DFT results

| Crystal | System | Functional | Remark | Nuclear quadrupole coupling constant C_Q of ¹⁷O [MHz] | Quadrupolar asymmetry parameter ηQ |
|---|---|---|---|---|---|
| low-density a-InGaZnO4 (ρ = 4.75 g/cm³) | O atom (neighbours Zn at 2.01 Å (which has 4 O), Ga at 2.02 Å (3 O), In at 2.21 Å (5 O), In at 2.21 Å (4 O); 2.51 Å from the defect) at an O vacancy (charge 0; the missing O was bonded to 2 In and 1 Ga; nearest metals Ga at 1.4 Å, In at 1.7 Å, In at 2.3 Å, Ga at 3.3 Å and Zn at 3.8 Å) | LAK on r2SCAN geometries | such values missed their lab check; a learned potential made the glass | 2.46 | 0.68 |